According to BLYP, NiV2O6 (P-1) (+2% uniaxial strain along [001]) has a net magnetic moment μ of 0.22 μB/atom.
At the LDA level, Li6MnCl8 (Fm-3m, cubic) shows a net magnetic moment μ of 0.33 μB/atom.
According to PBEsol, BaCoOSe (Cmcm, orthorhombic) ((001) in-plane biaxial strain of +2.4%, no out-of-plane cell relaxation) has a net magnetic moment μ of 0.74 μB/atom.
According to LAK, fluorite-type chromium dioxide has a net magnetic moment μ of 0.67 μB/atom. As measured, CrO2 (rutile, P42/mnm) has a saturation moment per atom of 0.667 μB.
At the LDA level, Ge2VSbTe5 (P3m1, trigonal) ((0001) in-plane biaxial strain of -0.75%) shows a net magnetic moment μ of 0.23 μB/atom.
At the r2SCAN level, SrMn4O7 (C2/c, monoclinic) shows a net magnetic moment μ of 1.33 μB/atom.
According to r2SCAN, half-Heusler AuMnSb (remark: not the ground state) has a net magnetic moment μ of 1.62 μB/atom.
According to PBE, PbSrRu2O6 (Fm-3m) (remark: doubtful: the run may have ended in a false, metastable or unconverged electronic or spin state) has a net magnetic moment μ of 0.00 μB/atom.
According to r2SCAN, Y2Ag3CrF12 (P3, trigonal) has a net magnetic moment μ of 0.17 μB/atom.
At the PBE level, Co3Ni4Ag (P2/m, monoclinic) shows a net magnetic moment μ of 0.99 μB/atom.
According to PBE, Zr2CoGa8 (P4/mmm, tetragonal) has a net magnetic moment μ of 0.00 μB/atom.
According to PBE+U, Ni2AuAgF7 (Imma, orthorhombic) has a net magnetic moment μ of 0.02 μB/atom.
According to PBEsol, MnNiO2 (P4/mmm) has a net magnetic moment μ of 1.42 μB/atom.
At the r2SCAN level, Li6VCr2F18 (P-3m1) shows a net magnetic moment μ of 0.18 μB/atom.
At the PBEsol level, a 2D sheet of ferrous iodide (+2% uniaxial strain along the shortest lattice vector, other dimensions fixed) shows a net magnetic moment μ of 1.33 μB/atom.
According to r2SCAN, RbV3Ge2O9 (P6_3/mmc, hexagonal) has a net magnetic moment μ of 0.40 μB/atom.